First-principles data

With r2SCAN+rVV10, we obtain for the reaction Si-C + NH3 → Si-NH2 + H-C of one molecule with one Si-C bond in a-SiCN:H with 39 at.% H (modeled as Si36N22C28H54) (at one 1.9 Å bond picked as typical, with the attacked Si bonded to 1 N and 3 C, and the leaving C to 1 H and 3 Si at angles of 104°, 110° and 121° to the bond, in the product) (remark: the glass is a bond-switching model) a Bader charge on the attacked Si atom of 2.86 e, a Bader charge on the leaving C atom of -1.32 e, a Bader charge of the molecule-derived N of -1.59 e and a Bader effective charge of the H atom that undergoes transfer of -0.10 e.